Simulation summary

MgO, interstitial Fe, q = +3, 5 unpaired spins by PBEsol => Fe–O distance to the 4 nearest O neighbors 1.82 Å, radial force constant k_r between Fe and each of its 4 nearest O neighbours 16.6 eV/Å², Fe–Mg distance to the 4 nearest Mg neighbors 2.30 Å, radial force constant k_r between Fe and each of its 4 nearest Mg neighbours 9.1 eV/Å²